## NiBi2 (1 1 0) surface [Pa-3], 4.6 Å film
LDA results
remark: doubtful: the average over energy may be far from the value at the Fermi level itself, and can even change the other way
D(E) averaged from about 0.4 eV below to about 0.4 eV above EF: 0.620 states/eV per atom